Task: estimate the HSE06 ΔSCF result for a Si atom (bonded to 3 C at 1.75 to 1.82 Å; 0.0 Å from the defect's centre; 1.1 Å into the 4H-SiC from the interface) at a Si dangling bond (backed by three C) (charge +1; 1.1 Å into the 4H-SiC from the interface) in a stack of SiO<sub>2</sub>/4H-SiC(11-20) stack (remark: atoms' shifts narrowly missed their lab check; one small model of the interface; the frozen core made Si's shifts 12% too large in test molecules).
Answer: core-level Si 2p binding-energy shift (relative to the same atom without the defect) 1.56 eV

Q: What does PBEsol ΔSCF on HSE06 geometries give for a Si atom (bonded to 1 H at 1.63 Å, 1 O at 1.64 Å and 2 Si at 2.35 Å; bonded to the added H; 2.8 Å into the Si from the interface) at a regular Si-Si bond with added H (charge +1; 1.9 Å into the Si from the interface) in a stack of model 2 of the SiO<sub>2</sub>/Si(001) interface (remark: atoms' shifts narrowly missed their lab check; one small model of the interface; the frozen core made Si's shifts 12% too large in test molecules)?
A: The core-level Si 2p binding-energy shift (relative to the same atom without the defect) is 0.94 eV, the initial-state part of the Si 2p shift (relative to the same atom without the defect) is 0.97 eV and the final-state (screening) part of the Si 2p shift (relative to the same atom without the defect) is -0.03 eV.

Q: What does HSE06 ΔSCF on r2SCAN geometries give for a Rh interstitial defect (Rh<sub>i</sub>) in beta-silicon nitride (charge -1, atom: Si with 4 N at 1.76 to 1.81 Å and 1 Rh at 2.46 Å, 2.5 Å from the defect) (remark: such values missed their lab check; the frozen core may make Si's shifts 10 to 20% too large)?
A: The core-level Si 2p binding-energy shift (relative to the perfect crystal) is -0.94 eV.

Q: What does r2SCAN ΔSCF on HSE06 geometries give for a Si atom (bonded to 2 Si at 2.32 to 2.35 Å and 1 Ge at 2.39 Å; 2.4 Å from the defect's centre; 4.6 Å into the Si0.75Ge0.25 from the interface) at a Si vacancy (charge -1; spin moment 1 μB; 4.5 Å into the Si0.75Ge0.25 from the interface) in a stack of SiO<sub>2</sub>-capped Si<sub>0.75</sub>Ge<sub>0.25</sub>(110) pseudomorphically strained to silicon (remark: atoms' shifts narrowly missed their lab check; one small model of the interface; the mean of any spin-split line; includes a move of the unpaired electrons, which photoemission may not show; the frozen core made Si's shifts 12% too large in test molecules)?
A: The core-level Si 2p binding-energy shift (relative to the mean line inside the Si0.75Ge0.25 without the defect) is -0.90 eV.